formula; theory; smallest bond length between Al of the adsorbate and Ta of the surface [Å]; shortest Al-Al bond length at the adsorbate/surface interface [Å]; smallest bond length between F of the adsorbate and Al of the surface [Å]; longest intra-adsorbate Al-F bond length [Å]
AlF3 on Al-terminated Al3Ta(110); rev-vdW-DF2; 2.75; 2.82; 1.91; 1.83